Computed values

compound; space group; method; shear modulus [GPa]; Young's modulus [GPa]; Poisson ratio; density [g/cm³]; hydrostatic bulk modulus [GPa]; universal anisotropy index
ordered HfCuGe0.5Si0.5As; P-4m2, tetragonal; r2SCAN meta-GGA; 77.9; 196; 0.25; 9.47; 132; 0.20